Calculated properties

BEEF-vdW gives Au_Cu in Al4CoCu2 (#12) (substitution level 1/10) a density of states within about 0.4 eV of the Fermi level of 0.538 states/eV per atom.
r2SCAN predicts that the (001) facet of Pd4Pt5 (#71) (5.8 Å thick film) has a mean distance to the nearest neighbour of 2.720 Å, a distance between the film's outermost nuclei of 3.940 Å and a shortest distance between two atoms of 2.698 Å.
r2SCAN gives BaScSi (#129) a volume of 29.2 Å³ per atom.
r2SCAN gives neutral In_Ti (site 4 of 4) in BiInTi6 (#38) (32-atom host supercell, chemical potentials taken from the elemental phases) a defect formation energy of 0.25 eV.
r²SCAN+SOC predicts that neutral V_Hf (12-fold site) in Bi2GaHf6 (#189) (27-atom host supercell, chemical potentials taken from the elemental phases) (remark: doubtful: it includes the strain energy of another functional's geometry) has a defect formation energy of 2.10 eV.
HSEsol predicts that the (11-20) facet of AsGaIn4Sb4 (#160) (4.5 Å thick film) has a calculated smallest direct gap of 1.909 eV.
HSE06 predicts that the (100) facet of AgITe (#12) (10.9 Å thick film) has a calculated smallest direct gap of 0.972 eV.
PBEsol predicts that neutral V_Ni in AlCoNiRh (#119) (32 atoms per supercell) (remark: doubtful) has a net spin moment of the cell of 15.89 μB.
PBEsol predicts that the (001) facet of arsenopyrite-type IrN2 (6.9 Å thick film) (remark: doubtful) has a work function of 4.63 eV.
PBEsol predicts that the (110) facet of HfPd4Zn5 (#123) (6.5 Å thick film) (remark: doubtful) has a density of states within about 0.2 eV of the Fermi level of 0.411 states/eV per atom.
BEEF-vdW gives Li3Cu2O4 (C2/m) a net moment of 0.11 μB per atom.
HSE06 gives a neutral Sc vacancy (site 1 of 4) in Sc5Al3N8 (P4mm) (32-atom cell) (remark: doubtful) a calculated widest gap near the Fermi level of 1.195 eV, a net spin moment of the cell of 0.250 μB and a largest spin moment on one atom of 0.159 μB.
optB88-vdW gives the (110) facet of AuNb3 (#123) (9.5 Å thick film) a work function of 4.16 eV.
r2SCAN gives neutral V_N (next to 1 In, 3 Sc and 2 Y) in InN6Sc3Y2 (#10) (24 atoms per supercell) a mean outward shift of the defect site's first shell of neighbours of 0.053 Å and a largest shift of a host atom of 0.187 Å.
PBEsol predicts that BeS5Zn4 (#160) has a hole mass (harmonic mean over directions) of 0.417 m_e, a shear modulus (Hill average) of 37.48 GPa, a Young's modulus (Hill average) of 97.53 GPa, an elastic constant C11 of 136.8 GPa and an elastic constant C12 of 55.70 GPa.
MACE-MPA-0 (machine-learned potential) gives InAsP2Se6 (P21) (remark: doubtful: it relaxed to a cell whose proportions differ from the given one's by over 8%) a volume of 30.1 Å³ per atom.
HSE03 predicts that the (100) facet of Ca8InMg2 (#44) (8.2 Å thick film) has a work function of 3.00 eV.
r²SCAN+rVV10 gives the (11-20) facet of HfNi2Ti (#166) (4.1 Å thick film) a work function of 3.80 eV.
HSE06 gives the (001) surface of Ca2RuSi2 (C2/m) (8.8 Å film) a calculated band gap of 0.00 eV.
HSE06 predicts that MoPt2W (#6) has a density of states within about 0.4 eV of the Fermi level of 0.553 states/eV per atom.
TASK gives neutral V_Sb (site 3 of 3) in Al5As4Ga2Sb3 (#160) (42 atoms per supercell) (remark: doubtful: the moment doesn't fit the electron count, so bands are partly filled on this k-mesh) a net spin moment of the cell of 0.562 μB and a largest spin moment on one atom of 0.057 μB.
vdW-DF3-opt2 predicts that S substituting for Se (site 4 of 10) in Nb3Se5 (P1) (1 in 30) has a calculated gap between filled and empty levels of 0.000 eV.
M05-2X gives neutral V_Al (next to 1 N) in Al5NP4 (#82) (30 atoms per supercell) a calculated widest gap near the Fermi level of 2.977 eV, a calculated gap between filled and empty levels of 2.977 eV, a net spin moment of the cell of 1 μB and a largest spin moment on one atom of 0.276 μB.
r2SCAN gives the (100) facet of Au2BaP4 (#70) (8.2 Å thick film) (remark: doubtful: it includes the strain energy of another functional's geometry) a surface energy of 0.98 J/m².